Calculated properties

Compound	System	Theory	Remark	Highest harmonic vibrational frequency of H [cm⁻¹]	net atomic charge of H from Bader analysis [e]
an O vacancy holding one H in amorphous InGaZnO4 (cooled at 3 K/ps)	charge +1, with H bonded to Zn at 1.81 Å, In at 1.89 Å, and 2.72 Å from the nearest O	DFT-r2SCAN	a learned potential made the glass; this method's wavenumbers just missed their lab check	1375	-0.46
interstitial H in non-crystalline In-Ga oxide of metal ratio In:Ga = 1:2	charge state q = -1, H with one Ga neighbor at 1.80 Å, In neighbors at 2.09 and 2.38 Å and the closest O 2.51 Å away	DFT-r2SCAN	a learned potential made the glass; this method's wavenumbers just missed their lab check	1212	-0.49
O vacancy with one H inside, in amorphous GaZnO (cation ratio Ga:Zn = 1:1)	charge state +1, H bonded to Ga (1.66 Å) and Zn (1.71 Å), closest O 2.83 Å away from H	DFT-r2SCAN	a learned potential made the glass; this method's wavenumbers just missed their lab check	1640	-0.42
H interstitial in 10:1:1 (In:Ga:Zn) amorphous In-Ga-Zn oxide	q = -1, H–In = 1.81 Å, nearest O at 2.51 Å from H	DFT-r2SCAN	a learned potential made the glass; this method's wavenumbers just missed their lab check	1478	-0.43
interstitial H in amorphous In-Ga-Zn oxide (In:Ga:Zn = 1:3:6)	charge -1, with H bonded to Zn at 1.63 Å, Zn at 1.71 Å, and 2.42 Å from the nearest O	DFT-r2SCAN	a learned potential made the glass; this method's wavenumbers just missed their lab check	1773	-0.47
interstitial H in amorphous In-Ga-Zn oxide (In:Ga:Zn = 5:1:6)	charge -1, with H bonded to Zn at 1.56 Å, In at 2.03 Å, and 2.35 Å from the nearest O	DFT-r2SCAN	a learned potential made the glass; this method's wavenumbers just missed their lab check	1815	-0.41
substitutional hydrogen on an oxygen site, H_O, in amorphous indium gallium zinc oxide (In:Ga:Zn = 2:3:1)	charge state -1, H bonded to Ga (1.63 Å) and In (2.06 Å), closest O 2.39 Å away from H	DFT-r2SCAN	a learned potential made the glass; this method's wavenumbers just missed their lab check	1715	-0.49
interstitial H in non-crystalline In-Ga oxide of metal ratio In:Ga = 1:5	q = -1, H–Ga = 1.52 Å, nearest O at 2.16 Å from H	DFT-r2SCAN	a learned potential made the glass; this method's wavenumbers just missed their lab check	2134	-0.39